Calculated properties

| Crystal | Space group | System | Functional | Remark | Maximum stable charge state, q$_{max}$ [e] | Lower end of the stable charge-state range [e] |
|---|---|---|---|---|---|---|
| zinc-blende AlP | F-43m | interstitial K | HSE06 | a lower state may be missing; this method missed its lab check | 1 | 0.00 |